First-principles data

Within optB86b-vdW, a bilayer of HfSSe (Se-Hf-S from the bottom) on SnS2 in AbC BcA stacking (sites lettered from the bottom, anions in capitals, strained to a common lattice) (remark: not checked against measurements; sensitive to the choice of valence shells) is found to have an energy difference ΔE from the AbC AbC configuration of 16.45 meV per unit cell and a vertical separation between the closest atomic planes of neighboring layers of 3.080 angstrom.